DFT results

Mn2FeSi2 (Immm, No. 71) was studied in SevenNet-0 (machine-learned potential) (remark: doubtful: it relaxed to a cell whose proportions differ from the given one's by over 8%), where its heat of formation equals -0.31 eV atom⁻¹.

Within HSE06 hybrid DFT, Ga2NP (Pmn21, No. 31) is found to have a heat of formation of -0.31 eV atom⁻¹.

Within r2SCAN meta-GGA, Ni6Fe5Mn (Cmmm, No. 65) is found to have a heat of formation of -0.11 eV atom⁻¹.

Ac2OH4 (R-3m, No. 166) was studied in HSE06 hybrid DFT, where its heat of formation equals -1.24 eV atom⁻¹.

cobalt monoboride (P63/mmc, No. 194) was studied in DFT-LDA, where its heat of formation equals -0.38 eV atom⁻¹.

Pd3Ir3Fe (Cm, No. 8) was studied in PET-OMat-S (machine-learned potential) (remark: not the ground state), where its heat of formation equals 0.05 eV atom⁻¹.

In3GaTeSe2S (Cm) (Cm order with 0% unlike pairs) was studied in SOGGA11 (remark: doubtful: it includes the strain energy of another functional's geometry), where its heat of formation equals -0.40 eV atom⁻¹.

Within rMS-RPBEl, Ag7AuAl2Sb (Cm) (remark: doubtful: it includes the strain energy of another functional's geometry) is found to have a heat of formation of -0.10 eV atom⁻¹.

PdPbCl6 (R-3m) was studied in r2SCAN+rVV10, where its heat of formation equals -0.86 eV atom⁻¹.

SnAg3Sr4 (Pmm2, No. 25) was studied in DFT (PBEsol), where its heat of formation equals -0.36 eV atom⁻¹.

TiW2TaC4 (P2/m) was studied in RPA@r2SCAN, where its heat of formation equals -0.39 eV atom⁻¹.

In3B2Sb5 (I-4m2, No. 119) was studied in r2SCAN meta-GGA, where its heat of formation equals 0.22 eV atom⁻¹.

Within r2SCAN+rVV10, SnPb2C2 (Imm2, No. 44) is found to have a heat of formation of 1.14 eV atom⁻¹.

Within N12, ScAg2AsSe4 (Imma, No. 74) is found to have a heat of formation of -0.46 eV atom⁻¹.

SnIn2Ag2Sb (R3m, No. 160) was studied in r2SCAN+rVV10, where its heat of formation equals 0.04 eV atom⁻¹.

Within DFT (PBEsol), BaPtTeS6 (P-31m) is found to have a heat of formation of -0.39 eV atom⁻¹.